Relaxed structures from a DFT study of these cases:
- an O vacancy with added 2 H near the interface of monoclinic HfO2(001) on amorphous SiO2
- an O vacancy near the interface of monoclinic HfO2(001) on amorphous SiO2

They can include metastable forms and reference structures, such as a clean host or a free molecule. Learned potentials proposed many of the starting structures, and made any amorphous part.

A periodic cell (H2Hf50O177Si39, charge +2), relaxed in r2SCAN:
268
Lattice="11.4649 0 0 0.1224 11.5557 0 0 0 26.6217" pbc="T T T"
O 0.524 4.082 0.028
O 10.47 1.845 0.088
O 2.871 8.649 0.064
O 7.94 8.846 0.125
O 3.429 11.329 0.08
O 1.178 6.735 0.192
O 6.13 4.178 0.311
O 2.768 2.3 0.503
O 9.642 5.292 0.535
O 0.579 9.311 0.485
O 7.438 0.283 0.597
O 5.463 7.078 0.708
Hf 5.672 11.421 0.674
Hf 3.559 6.785 0.879
Hf 9.99 9.013 0.946
Hf 0.764 2.247 1.189
Hf 7.748 4.5 1.23
Hf 9.115 0.787 1.373
Hf 4.698 3.199 1.361
Hf 0.13 5.582 1.55
Hf 2.373 10.112 1.501
O 3.605 4.924 1.745
Hf 6.824 8.006 1.678
O 1.171 0.323 1.76
O 8.292 2.688 1.816
O 10.636 7.357 1.997
O 5.917 9.784 1.979
O 5.456 1.462 2.363
O 10.134 10.703 2.401
O 0.905 3.78 2.527
O 7.737 6.182 2.46
O 3.268 8.368 2.54
O 10.802 1.758 2.732
O 8.626 8.678 2.727
O 6.296 4.034 2.834
O 1.648 6.279 2.822
O 3.83 10.973 2.756
O 3.526 2.863 3.215
O 10.315 5.111 3.222
O 8.088 0.518 3.27
O 1.237 9.746 3.261
O 5.831 7.56 3.472
Hf 0.229 0.026 3.634
Hf 7.146 2.298 3.664
Hf 2.6 4.627 3.672
Hf 9.499 6.958 3.677
Hf 4.746 9.326 3.684
Hf 3.969 1.072 4.001
Hf 10.853 3.355 4.143
Hf 1.731 7.936 4.096
Hf 8.754 10.311 4.064
Hf 6.303 5.689 4.17
O 1.947 0.796 4.403
O 8.848 3.023 4.52
O 4.31 5.379 4.487
O 11.21 7.569 4.564
O 6.697 9.807 4.578
O 5.875 1.292 5.024
O 10.557 10.554 5.036
O 1.297 3.633 5.094
O 8.223 5.929 5.121
O 3.611 8.241 5.133
O 11.151 1.463 5.334
O 4.417 10.709 5.321
O 6.599 3.787 5.404
O 2.03 6.075 5.402
O 8.946 8.392 5.372
H 6.763 9.177 5.406
O 3.61 2.06 5.897
O 1.361 8.969 5.923
O 8.261 11.284 5.911
O 10.482 4.387 5.965
O 5.96 6.62 6.071
Hf 1.593 1.743 6.279
Hf 3.876 6.369 6.332
Hf 10.86 8.609 6.348
Hf 6.248 11.092 6.337
Hf 8.48 4.034 6.36
Hf 9.902 0.409 6.705
Hf 5.302 2.798 6.726
Hf 7.776 7.319 6.734
Hf 3.103 9.65 6.719
Hf 0.761 5.052 6.787
O 2.165 11.445 7.027
O 8.975 2.221 7.138
O 4.396 4.588 7.162
O 11.301 6.853 7.243
O 10.877 10.26 7.639
O 6.205 1.095 7.673
O 1.662 3.358 7.707
O 4.042 7.953 7.749
O 8.531 5.654 7.826
O 0.109 1.28 7.941
O 4.855 10.547 7.912
O 7.036 3.605 8.031
O 2.438 5.936 8.031
O 9.306 8.169 8.025
H 5.754 6.608 8.161
O 8.812 0.06 8.505
O 4.275 2.47 8.545
O 2.052 9.306 8.503
O 11.152 4.697 8.63
O 6.522 6.989 8.619
Hf 7.941 1.851 8.929
Hf 1.1 11.116 8.877
Hf 3.318 4.239 8.99
Hf 5.605 8.912 8.967
Hf 10.245 6.502 9.092
Hf 4.691 0.656 9.317
Hf 0.174 2.884 9.382
Hf 9.387 9.811 9.351
Hf 7.168 5.088 9.536
Hf 2.499 7.56 9.472
O 2.714 0.266 9.661
O 7.373 9.478 9.684
O 9.649 2.424 9.881
O 5.124 4.912 9.855
O 0.545 7.09 9.926
O 11.266 10.126 10.184
O 6.596 0.845 10.265
O 2.037 3.187 10.301
O 9.014 5.351 10.439
O 4.448 7.766 10.383
O 0.467 0.983 10.537
O 5.123 10.275 10.517
O 7.36 3.283 10.577
O 2.864 5.614 10.644
O 9.701 7.912 10.71
O 4.32 1.639 11.08
O 2.116 8.838 11.116
O 8.963 10.937 11.107
O 11.279 3.828 11.285
Hf 2.302 1.216 11.55
O 6.745 6.099 11.504
Hf 7.063 10.448 11.612
Hf 9.264 3.58 11.661
Hf 4.727 5.911 11.659
Hf 0.125 8.231 11.725
Hf 6.14 2.167 11.846
Hf 10.754 11.517 11.828
Hf 3.859 9.468 11.925
Hf 1.571 4.592 12.061
O 7.527 8.741 12.346
O 3.044 11.152 12.344
Hf 8.431 7.015 12.413
O 5.027 3.852 12.5
O 1.483 6.859 12.574
O 10.985 9.814 12.692
O 9.651 1.637 12.805
O 7.239 0.633 12.89
O 2.556 2.886 12.853
O 4.025 7.691 12.994
O 0.711 0.645 13.119
O 7.622 3.038 13.082
O 9.369 4.914 13.127
O 5.472 10.5 13.088
O 10.498 7.049 13.164
O 3.304 5.381 13.288
O 4.802 1.586 13.605
Si 4.011 3.097 13.566
Si 2.73 6.876 13.61
Si 8.267 1.67 13.685
O 0.49 4.769 13.672
Si 10.604 5.575 13.974
O 1.604 9.821 14.246
Si 5.047 0.032 14.263
O 8.09 6.933 14.364
Si 0.85 11.296 14.46
O 10.795 11.046 15.017
O 3.885 3.492 15.076
O 2.302 7.412 15.072
O 3.931 11.011 15.075
O 8.227 1.641 15.3
O 6.153 0.238 15.4
Si 1.598 8.806 15.536
O 8.949 9.146 15.502
O 10.427 5.406 15.565
O 1.544 0.427 15.694
Si 8.236 7.695 15.773
O 11.506 8.658 15.919
Si 10.338 9.804 15.978
Si 6.9 1.377 16.264
Si 2.911 11.129 16.315
O 6.018 2.741 16.415
O 6.77 7.864 16.399
Si 4.624 3.586 16.504
O 2.424 9.611 16.685
O 4.796 5.168 16.754
O 9.066 6.957 16.979
Si 10.279 5.897 17.105
O 3.564 2.982 17.547
O 10.216 10.369 17.466
O 3.444 0.335 17.56
O 0.189 6.604 17.58
O 7.197 0.786 17.73
O 4.583 7.714 17.653
Si 6.093 8.321 17.781
Si 4.225 6.148 17.923
O 6.33 9.908 17.86
O 2.647 5.978 18.114
O 10.021 4.738 18.246
Si 3.102 1.695 18.392
O 1.524 1.702 18.698
Si 7.037 11.072 18.736
Si 1.242 6.379 18.782
Si 10.076 10.593 19.05
O 5.016 5.653 19.242
O 6.683 7.694 19.171
O 10.756 0.377 19.443
O 8.482 10.68 19.376
O 1.402 7.73 19.637
O 4 1.718 19.715
Si 10.733 4.403 19.703
O 0.68 5.198 19.731
Si 0.395 1.479 19.847
O 10.782 9.37 19.85
O 5.95 11.351 19.895
O 11.03 2.848 19.971
Si 6.177 6.432 20.045
O 7.42 5.46 20.332
Si 0.752 8.932 20.471
O 1.829 10.153 20.457
Si 4.834 0.768 20.711
O 9.831 4.873 20.968
O 1.188 1.027 21.212
O 5.867 1.689 21.535
O 5.491 6.819 21.476
O 3.683 -0.001 21.593
Si 8.354 5.011 21.571
Si 2.196 11.26 21.596
O 5.245 4.179 21.966
O 0.529 8.502 22.026
O 7.774 3.587 22.158
Si 6.273 2.992 22.368
Si 5.042 5.685 22.536
O 8.3 6.174 22.731
O 1.69 10.627 23.032
O 3.539 5.797 23.062
Si 0.728 9.34 23.388
O 6.07 2.489 23.912
O 5.976 5.813 23.859
Si 7.37 6.579 24.007
O 10.758 9.796 23.971
O 10.102 0.694 24.321
O 1.692 4.683 24.338
O 7.098 8.144 24.282
O 11.217 2.982 24.392
Si 3.21 5.16 24.516
O 8.25 10.408 24.514
O 3.528 1.424 24.574
O 1.322 8.392 24.566
O 10.684 5.495 24.749
Si 9.784 10.76 24.795
Si 4.805 2.428 24.884
O 4.117 3.879 24.947
Si 0.315 4.356 25.033
Si 11.069 1.612 25.181
Si 7.255 9.396 25.302
O 8.108 6.005 25.35
O 1.108 1.083 25.668
O 3.449 6.221 25.663
Si 9.662 6.198 25.773
O 5.921 10.165 25.762
Si 2.746 1.099 25.955
O 10.124 7.708 26.008
Si 1.373 8.213 26.157
O 5.205 1.828 26.368
O 9.954 10.774 26.425

A periodic cell (H2Hf50O177Si39, charge +2), relaxed in r2SCAN:
268
Lattice="11.4649 0 0 0.1224 11.5557 0 0 0 26.6217" pbc="T T T"
O 0.52 4.08 0.031
O 10.468 1.841 0.089
O 2.869 8.648 0.06
O 7.94 8.848 0.126
O 3.427 11.326 0.079
O 1.178 6.732 0.201
O 6.124 4.177 0.306
O 2.765 2.299 0.503
O 9.638 5.288 0.539
O 0.576 9.306 0.484
O 7.436 0.281 0.597
O 5.465 7.079 0.696
Hf 5.669 11.419 0.672
Hf 3.563 6.785 0.874
Hf 9.989 9.006 0.952
Hf 0.761 2.246 1.19
Hf 7.743 4.495 1.227
Hf 9.113 0.782 1.374
Hf 4.695 3.199 1.363
Hf 2.366 10.107 1.499
Hf 0.123 5.582 1.558
O 3.604 4.928 1.748
Hf 6.82 8.007 1.675
O 1.167 0.318 1.759
O 8.288 2.682 1.814
O 10.63 7.355 2.008
O 5.908 9.781 1.973
O 5.452 1.457 2.363
O 10.132 10.696 2.404
O 0.901 3.777 2.529
O 7.73 6.18 2.456
O 3.258 8.359 2.536
O 10.8 1.752 2.732
O 8.619 8.673 2.733
O 6.293 4.028 2.825
O 1.636 6.271 2.838
O 3.821 10.967 2.755
O 3.522 2.86 3.213
O 10.307 5.108 3.225
O 8.084 0.51 3.27
O 1.232 9.738 3.259
O 5.822 7.559 3.461
Hf 0.229 0.019 3.633
Hf 7.142 2.293 3.663
Hf 2.605 4.627 3.679
Hf 9.483 6.952 3.694
Hf 4.732 9.318 3.678
Hf 3.967 1.067 3.999
Hf 10.853 3.354 4.139
Hf 1.725 7.928 4.105
Hf 8.757 10.305 4.067
Hf 6.306 5.689 4.16
O 1.943 0.789 4.404
O 8.85 3.01 4.515
O 4.314 5.371 4.492
O 11.198 7.557 4.579
O 6.691 9.806 4.568
O 5.873 1.28 5.024
O 10.555 10.553 5.041
O 1.302 3.63 5.093
O 8.212 5.913 5.117
O 3.602 8.241 5.13
O 11.15 1.463 5.335
H 6.776 9.144 5.337
O 4.411 10.705 5.316
O 6.592 3.772 5.386
O 2.047 6.074 5.418
O 8.922 8.386 5.391
O 3.607 2.053 5.891
O 1.344 8.982 5.918
O 8.26 11.283 5.912
O 10.49 4.382 5.96
O 5.956 6.631 6.044
Hf 1.593 1.752 6.273
Hf 8.477 4.045 6.34
Hf 10.837 8.602 6.349
Hf 6.244 11.072 6.338
Hf 3.912 6.346 6.354
Hf 9.894 0.425 6.697
Hf 5.304 2.783 6.719
Hf 3.083 9.652 6.7
Hf 0.766 5.056 6.784
Hf 7.717 7.309 6.804
O 2.182 11.459 7.035
O 8.976 2.231 7.145
O 4.376 4.55 7.153
O 11.316 6.855 7.248
O 10.891 10.286 7.641
O 6.213 1.084 7.676
O 1.66 3.356 7.708
O 4.002 7.967 7.731
O 8.573 5.646 7.791
O 0.112 1.285 7.943
O 4.878 10.514 7.906
O 7.024 3.629 8.005
O 2.447 5.926 8.045
O 9.354 8.203 8.034
O 8.787 0.059 8.501
O 4.277 2.439 8.547
O 2.038 9.304 8.499
O 11.158 4.702 8.631
O 6.675 7.067 8.677
Hf 7.927 1.888 8.923
Hf 5.546 8.76 8.88
Hf 1.136 11.134 8.87
Hf 3.318 4.219 8.992
Hf 10.231 6.501 9.082
Hf 4.718 0.623 9.311
Hf 9.509 9.871 9.316
Hf 0.174 2.89 9.381
Hf 7.103 5.201 9.453
Hf 2.46 7.545 9.47
O 2.745 0.232 9.676
O 7.454 9.337 9.752
O 9.648 2.415 9.885
O 5.099 4.893 9.868
O 0.519 7.097 9.944
H 7.712 8.484 10.148
O 11.309 10.135 10.188
O 6.616 0.816 10.271
O 2.035 3.165 10.306
O 8.972 5.366 10.409
O 4.414 7.722 10.362
O 0.484 0.984 10.541
O 7.337 3.292 10.545
O 5.213 10.2 10.495
O 2.831 5.596 10.651
O 9.674 7.923 10.714
O 4.34 1.62 11.077
O 2.119 8.83 11.121
O 8.979 10.945 11.087
O 11.263 3.857 11.268
O 6.722 6.122 11.52
Hf 2.322 1.203 11.553
Hf 9.231 3.622 11.611
Hf 4.71 5.896 11.658
Hf 0.117 8.235 11.743
Hf 7.069 10.5 11.667
Hf 6.148 2.196 11.824
Hf 10.758 11.55 11.84
Hf 3.88 9.452 11.89
Hf 1.561 4.581 12.062
O 7.527 8.747 12.316
O 3.067 11.132 12.338
Hf 8.419 6.999 12.449
O 5.019 3.851 12.507
O 1.469 6.867 12.588
O 10.98 9.834 12.686
O 9.66 1.655 12.812
O 7.25 0.661 12.898
O 2.556 2.88 12.852
O 4.02 7.697 12.986
O 0.73 0.646 13.124
O 7.628 3.064 13.063
O 9.357 4.939 13.109
O 5.484 10.512 13.098
O 10.489 7.062 13.186
O 3.294 5.387 13.291
O 4.798 1.588 13.609
Si 4.007 3.091 13.572
Si 2.726 6.884 13.61
Si 8.278 1.707 13.685
O 0.477 4.766 13.675
Si 10.597 5.574 13.975
Si 5.043 0.043 14.272
O 1.601 9.825 14.253
O 8.07 6.947 14.386
Si 0.855 11.3 14.468
O 10.797 11.053 15.019
O 3.871 3.492 15.08
O 2.308 7.42 15.076
O 3.934 11.016 15.087
O 8.222 1.679 15.299
O 6.16 0.251 15.399
Si 1.601 8.811 15.543
O 8.952 9.154 15.513
O 10.402 5.398 15.564
O 1.546 0.431 15.703
Si 8.236 7.707 15.796
O 11.509 8.666 15.93
Si 10.343 9.813 15.986
Si 6.898 1.396 16.263
Si 2.913 11.135 16.326
O 6.009 2.754 16.416
O 6.772 7.875 16.421
Si 4.614 3.597 16.506
O 4.786 5.18 16.748
O 2.426 9.617 16.693
O 9.072 6.963 16.991
Si 10.277 5.892 17.106
O 10.219 10.383 17.471
O 3.445 0.346 17.568
O 3.559 2.994 17.555
O 0.197 6.589 17.564
O 7.197 0.803 17.729
O 4.579 7.726 17.661
Si 6.087 8.338 17.797
Si 4.227 6.158 17.925
O 6.323 9.926 17.861
O 2.651 5.984 18.127
O 10.018 4.74 18.253
Si 3.099 1.706 18.4
O 1.52 1.707 18.704
Si 7.034 11.09 18.735
Si 1.24 6.383 18.78
Si 10.072 10.606 19.056
O 5.028 5.659 19.236
O 6.675 7.717 19.188
O 8.477 10.694 19.374
O 10.751 0.388 19.452
O 1.387 7.741 19.624
O 3.994 1.731 19.725
Si 10.731 4.41 19.71
O 0.676 5.208 19.735
Si 0.394 1.486 19.856
O 10.773 9.381 19.856
O 5.945 11.367 19.893
O 11.032 2.856 19.981
Si 6.177 6.443 20.051
O 7.423 5.476 20.338
Si 0.744 8.938 20.471
O 1.823 10.159 20.457
Si 4.829 0.777 20.716
O 9.83 4.88 20.974
O 1.187 1.03 21.22
O 5.864 1.692 21.543
O 5.481 6.824 21.479
O 3.68 0 21.593
Si 8.353 5.018 21.577
Si 2.194 11.261 21.6
O 5.243 4.183 21.964
O 0.528 8.501 22.024
O 7.771 3.593 22.158
Si 6.271 2.997 22.372
Si 5.036 5.687 22.538
O 8.297 6.177 22.74
O 1.69 10.623 23.034
O 3.532 5.795 23.06
Si 0.727 9.335 23.39
O 6.069 2.498 23.917
O 5.97 5.814 23.861
Si 7.364 6.579 24.015
O 10.758 9.791 23.973
O 10.102 0.689 24.322
O 1.683 4.686 24.338
O 7.094 8.144 24.285
O 11.214 2.979 24.393
Si 3.202 5.159 24.515
O 8.251 10.406 24.513
O 3.527 1.422 24.575
O 1.318 8.383 24.566
O 10.675 5.49 24.75
Si 9.784 10.757 24.798
Si 4.802 2.43 24.887
O 4.108 3.878 24.946
Si 0.309 4.353 25.036
Si 11.067 1.608 25.183
Si 7.254 9.397 25.303
O 8.101 6.003 25.357
O 1.106 1.08 25.668
O 3.444 6.222 25.658
Si 9.657 6.194 25.777
O 5.919 10.166 25.76
Si 2.744 1.097 25.955
O 10.121 7.702 26.012
Si 1.37 8.207 26.158
O 5.201 1.829 26.37
O 9.953 10.77 26.428

A periodic cell (H2Hf50O177Si39, charge +2), relaxed in r2SCAN:
268
Lattice="11.4649 0 0 0.1224 11.5557 0 0 0 26.6217" pbc="T T T"
O 0.518 4.088 0.035
O 10.464 1.848 0.088
O 2.87 8.649 0.072
O 7.93 8.855 0.118
O 3.42 11.327 0.076
O 1.167 6.739 0.206
O 6.11 4.159 0.289
O 2.761 2.3 0.499
O 9.639 5.297 0.542
O 0.576 9.313 0.495
O 7.43 0.263 0.623
Hf 5.659 11.408 0.647
O 5.468 7.017 0.732
Hf 3.554 6.79 0.9
Hf 9.986 9.025 0.957
Hf 0.757 2.245 1.193
Hf 7.731 4.502 1.199
Hf 4.681 3.191 1.35
Hf 9.11 0.791 1.378
Hf 2.384 10.11 1.517
Hf 0.117 5.591 1.561
Hf 6.815 8.006 1.663
O 1.163 0.322 1.763
O 8.275 2.699 1.795
O 3.597 4.923 1.758
O 5.84 9.739 1.89
O 10.615 7.364 2.01
O 5.453 1.472 2.361
O 10.108 10.699 2.4
O 0.89 3.784 2.532
O 7.73 6.164 2.462
O 3.27 8.368 2.55
O 10.79 1.761 2.729
O 8.597 8.67 2.739
O 6.273 4.048 2.809
O 1.647 6.279 2.831
O 3.834 10.98 2.766
O 3.508 2.859 3.209
O 10.306 5.127 3.24
O 8.122 0.564 3.289
O 1.224 9.745 3.257
O 5.856 7.575 3.483
Hf 0.197 0.015 3.63
Hf 7.121 2.299 3.648
Hf 2.601 4.622 3.671
Hf 9.484 6.971 3.697
Hf 4.809 9.361 3.714
Hf 3.958 1.069 4.006
Hf 10.836 3.359 4.133
Hf 6.301 5.683 4.112
Hf 1.755 7.949 4.084
Hf 8.66 10.309 4.084
O 1.922 0.795 4.402
O 8.82 3.053 4.502
O 4.306 5.395 4.513
O 6.642 10.012 4.469
O 11.211 7.575 4.561
O 5.86 1.322 5.034
O 10.538 10.558 5.047
O 1.279 3.637 5.095
O 3.626 8.236 5.146
O 8.141 5.959 5.153
O 11.129 1.476 5.332
O 4.356 10.731 5.334
O 6.56 3.831 5.391
O 2.002 6.074 5.418
O 8.949 8.397 5.404
O 3.585 2.074 5.888
O 1.364 8.99 5.904
O 10.459 4.394 5.956
O 8.266 11.257 5.954
O 5.891 6.816 6.058
H 5.805 7.834 6.142
Hf 1.582 1.749 6.264
Hf 8.454 4.044 6.336
Hf 10.874 8.625 6.324
Hf 6.265 10.968 6.265
Hf 3.792 6.318 6.375
Hf 9.904 0.418 6.693
Hf 5.307 2.752 6.707
Hf 3.096 9.658 6.708
Hf 0.724 5.042 6.787
Hf 7.838 7.36 6.846
O 2.172 11.457 7.037
O 8.958 2.223 7.122
O 4.389 4.565 7.151
O 11.299 6.86 7.247
O 6.207 1.053 7.654
O 1.646 3.353 7.707
O 3.986 7.933 7.746
O 10.902 10.28 7.65
O 8.583 5.644 7.794
O 0.105 1.28 7.942
O 4.876 10.477 7.9
O 7.02 3.626 7.997
O 2.416 5.909 8.042
O 9.354 8.21 8.04
O 8.812 0.062 8.515
O 4.275 2.428 8.533
O 2.034 9.296 8.503
O 11.147 4.695 8.635
O 6.7 7.055 8.689
Hf 7.917 1.874 8.903
Hf 5.55 8.736 8.885
Hf 1.141 11.13 8.869
Hf 3.319 4.203 8.985
Hf 10.241 6.492 9.097
Hf 4.735 0.602 9.28
Hf 9.523 9.881 9.33
Hf 0.172 2.877 9.38
Hf 7.102 5.189 9.456
Hf 2.462 7.542 9.479
O 2.753 0.224 9.665
O 7.46 9.341 9.735
O 9.644 2.416 9.872
O 5.098 4.882 9.865
O 0.523 7.084 9.952
H 7.719 8.488 10.131
O 11.322 10.13 10.201
O 6.622 0.798 10.26
O 2.038 3.155 10.301
O 8.972 5.362 10.415
O 4.416 7.708 10.366
O 0.489 0.979 10.541
O 7.336 3.278 10.535
O 5.218 10.187 10.492
O 2.831 5.585 10.645
O 9.68 7.918 10.713
O 4.349 1.607 11.057
O 2.124 8.818 11.124
O 8.988 10.934 11.096
O 11.264 3.846 11.266
Hf 2.339 1.193 11.539
O 6.721 6.1 11.525
Hf 9.231 3.608 11.604
Hf 4.711 5.88 11.658
Hf 7.071 10.491 11.66
Hf 6.149 2.182 11.812
Hf 0.119 8.228 11.751
Hf 10.769 11.543 11.849
Hf 3.889 9.441 11.892
Hf 1.563 4.569 12.058
O 7.522 8.73 12.295
O 3.073 11.12 12.332
Hf 8.418 6.984 12.444
O 5.02 3.836 12.5
O 1.472 6.858 12.591
O 10.981 9.824 12.695
O 9.662 1.646 12.809
O 2.56 2.867 12.846
O 7.251 0.65 12.892
O 4.026 7.684 12.986
O 0.738 0.635 13.127
O 7.628 3.054 13.053
O 9.358 4.925 13.107
O 5.489 10.499 13.096
O 10.49 7.049 13.182
O 3.295 5.375 13.287
O 4.797 1.572 13.6
Si 4.01 3.077 13.566
Si 2.731 6.873 13.611
Si 8.278 1.698 13.679
O 0.479 4.753 13.671
Si 10.597 5.56 13.972
Si 5.048 0.031 14.27
O 1.61 9.814 14.254
O 8.07 6.942 14.381
Si 0.864 11.289 14.471
O 10.808 11.044 15.027
O 3.881 3.485 15.072
O 2.316 7.407 15.078
O 3.942 10.999 15.087
O 8.224 1.672 15.292
O 6.165 0.244 15.395
Si 1.608 8.799 15.543
O 8.959 9.146 15.51
O 10.404 5.385 15.561
O 1.558 0.422 15.703
Si 8.24 7.699 15.793
O 11.515 8.651 15.926
Si 10.351 9.8 15.988
Si 6.903 1.389 16.259
Si 2.922 11.121 16.327
O 6.012 2.745 16.416
O 6.778 7.869 16.421
Si 4.616 3.587 16.503
O 2.431 9.605 16.695
O 4.787 5.169 16.751
O 9.077 6.954 16.986
Si 10.28 5.881 17.104
O 3.556 2.98 17.544
O 10.228 10.36 17.476
O 3.453 0.332 17.57
O 0.201 6.577 17.562
O 7.205 0.793 17.723
O 4.583 7.717 17.657
Si 6.09 8.332 17.796
Si 4.23 6.15 17.927
O 6.323 9.919 17.859
O 2.654 5.977 18.13
O 10.02 4.731 18.251
Si 3.1 1.695 18.395
O 1.522 1.695 18.699
Si 7.037 11.082 18.732
Si 1.241 6.375 18.781
Si 10.075 10.594 19.059
O 5.032 5.654 19.239
O 6.676 7.714 19.189
O 10.753 0.38 19.448
O 8.479 10.684 19.371
O 1.385 7.734 19.623
O 3.996 1.728 19.718
Si 10.732 4.401 19.71
O 0.677 5.201 19.736
Si 0.397 1.476 19.853
O 10.774 9.375 19.87
O 5.951 11.365 19.889
O 11.035 2.848 19.978
Si 6.177 6.442 20.056
O 7.426 5.478 20.343
Si 0.749 8.931 20.476
O 1.829 10.151 20.457
Si 4.834 0.775 20.711
O 9.83 4.87 20.974
O 1.191 1.023 21.216
O 5.865 1.695 21.534
O 5.481 6.823 21.482
Si 8.355 5.014 21.581
Si 2.2 11.255 21.598
O 3.808 11.553 21.588
O 5.236 4.185 21.967
O 0.542 8.493 22.031
O 7.767 3.592 22.16
Si 6.266 2.998 22.37
Si 5.035 5.688 22.545
O 8.306 6.17 22.747
O 1.703 10.62 23.033
O 3.536 5.808 23.075
Si 0.738 9.334 23.393
O 6.059 2.494 23.911
O 5.977 5.809 23.863
Si 7.369 6.575 24.017
O 10.769 9.799 23.967
O 10.103 0.697 24.317
O 1.681 4.699 24.343
O 7.099 8.142 24.28
O 11.214 2.988 24.396
Si 3.2 5.169 24.528
O 8.262 10.404 24.497
O 3.514 1.425 24.568
O 1.324 8.389 24.575
O 10.673 5.498 24.754
Si 9.792 10.761 24.791
Si 4.791 2.429 24.88
O 4.101 3.879 24.946
Si 0.308 4.363 25.041
Si 11.064 1.616 25.182
Si 7.259 9.403 25.288
O 8.099 6.003 25.368
O 1.1 1.083 25.668
O 3.44 6.222 25.68
O 5.924 10.186 25.717
Si 9.658 6.205 25.782
Si 2.737 1.097 25.951
O 10.115 7.715 26.014
Si 1.37 8.216 26.169
O 5.192 1.819 26.359
O 9.953 10.776 26.42
